{"formula": "TaN", "sg": "P-62m", "case": "He migration by the interstitial mechanism, in the slowest direction, within the (001) plane", "xc": "RPBE + harmonic transition-state theory on rescaled r²SCAN geometries and vibrations", "remark": "not checked against measurements; most of the impurity would be trapped at vacancies, so a measured diffusivity would be lower", "log₁₀[D(100 °C)/(m² s⁻¹)]": -40.0, "log₁₀[D(400 °C)/(m² s⁻¹)]": -25.0, "log₁₀[D(800 °C)/(m² s⁻¹)]": -18.0, "activation energy for diffusion from the Arrhenius slope at 400 °C [eV]": 2.49, "log10 of the diffusion pre-exponential factor D0 (m²/s) at 400 °C": -6.3}
{"formula": "Ta4N3", "sg": "I4/mmm", "case": "C migration by the interstitial mechanism, on the way C takes a site of N and pushes that atom out, in the slowest direction, along [001]", "xc": "PBEsol + harmonic transition-state theory on rescaled r²SCAN geometries and vibrations", "remark": "not checked against measurements; a lower path may have been missed", "log₁₀[D(100 °C)/(m² s⁻¹)]": -68.8, "log₁₀[D(400 °C)/(m² s⁻¹)]": -40.2, "log₁₀[D(800 °C)/(m² s⁻¹)]": -26.9, "activation energy for diffusion from the Arrhenius slope at 400 °C [eV]": 4.75, "log10 of the diffusion pre-exponential factor D0 (m²/s) at 400 °C": -4.6}
{"formula": "trinickel aluminide (Ni3Al)", "sg": "Pm-3m, No. 221", "case": "diffusion of interstitial sulfur", "xc": "r²SCAN+rVV10 + harmonic transition-state theory on rescaled r²SCAN geometries and vibrations", "remark": "not checked against measurements; run without spin, though r2SCAN would give the crystal moments; most of the impurity would be trapped at vacancies, so a measured diffusivity would be lower", "log₁₀[D(100 °C)/(m² s⁻¹)]": -29.0, "log₁₀[D(400 °C)/(m² s⁻¹)]": -18.3, "log₁₀[D(800 °C)/(m² s⁻¹)]": -13.4, "activation energy for diffusion from the Arrhenius slope at 400 °C [eV]": 1.77, "log10 of the diffusion pre-exponential factor D0 (m²/s) at 400 °C": -5.1}
{"formula": "palladium silicide (Pd2Si)", "sg": "P-62m, No. 189", "case": "diffusion of interstitial chlorine, Cl replacing and ejecting Pd, fast direction, weakly anisotropic", "xc": "r²SCAN+rVV10 + harmonic transition-state theory on rescaled r²SCAN geometries and vibrations", "remark": "not checked against measurements; the whole cell distorts at a saddle, so it may depend much on the cell's size; the small cell strains the saddle, raising its energy; the barrier within one plane is at rougher settings; one hop wasn't confirmed by a DFT saddle, so a barrier may be higher; a lower path may have been missed", "log₁₀[D(100 °C)/(m² s⁻¹)]": -37.0, "log₁₀[D(400 °C)/(m² s⁻¹)]": -23.2, "log₁₀[D(800 °C)/(m² s⁻¹)]": -16.7, "activation energy for diffusion from the Arrhenius slope at 400 °C [eV]": 2.32, "log10 of the diffusion pre-exponential factor D0 (m²/s) at 400 °C": -5.8}